DFT (PBEsol) run on orthorhombic Fe11Si(010) surface [Cmmm], 5.9-Å-thick slab finished: average nearest-neighbor distance = 2.397 Å, film thickness measured between the outermost atomic centers = 3.993 Å, shortest interatomic distance = 2.375 Å
r2SCAN meta-GGA run on GaAl2B2N5 [Imm2] finished: mean atomic volume = 8.6 Å3/atom
r2SCAN meta-GGA run on triclinic In3AlAs2Sb2 [P1] finished: length of lattice vector a = 4.396 Å, unit cell dimension b = 7.598 Å, c lattice constant = 7.641 Å
HSE06 hybrid DFT run on trigonal Ba3LaTa2O9 [P-3m1], antimony-for-tantalum substitution (Sb_{Ta}), substitution level 1/6 (remark: doubtful: the average over energy may be far from the value at the Fermi level itself, and can even change the other way) finished: average DOS within approximately ±0.4 eV of the Fermi level = 0.138 states/eV per atom